Simulation summary

RPBE predicts that Zr diffusion along the (10-12)[1-210] symmetric tilt grain boundary in hcp Ru (remark: the same calculation in r2SCAN missed its lab check) has an E(substitutional Zr) − E(most stable Zr state there) of 0.00 eV and an energy of the Zr–vacancy complex on Ru sites above the most stable Zr configuration there of 1.18 eV.
r2SCAN meta-GGA gives intergranular diffusion of zirconium along the Σ5(310)[001] symmetrical tilt boundary of bcc molybdenum (remark: this method missed its lab check) an E(substitutional Zr) − E(most stable Zr state there) of 0.00 eV, an energy of the Zr–vacancy complex on Mo sites above the most stable Zr configuration there of 1.04 eV and a Zr interstitial(cy) energy relative to the Zr ground-state configuration there of 2.07 eV.